First-principles data

Compound & Symmetry & Case & Method & Density of states within about 0.4 eV of the Fermi level [states/eV per atom] \\
\hline
La2ScIr4Ga3 & C222 & Y substituting for La, 1 in 6 & GGA-PBEsol & 0.562 \\